| compound | functional | remark | standard deviation across sites adjoining voids of the lowest barrier height ΔE‡ for one-step relocation of N2 (net charge 0) [eV] |
|---|---|---|---|
| interstitial N2 in a-InGaZnO with In:Ga:Zn = 10:1:1 | r2SCAN | a learned potential made the glass; not checked against measurements; a lower hop is often missed; one hop doesn't show how mobile it is | 0.64 |
| an interstitial N2 molecule in amorphous Ga-Zn oxide (Ga:Zn = 1:5) | HSE06 (relaxed in HSE06) | a learned potential made the glass; not checked against measurements; a lower hop is often missed; one hop doesn't show how mobile it is | 0.54 |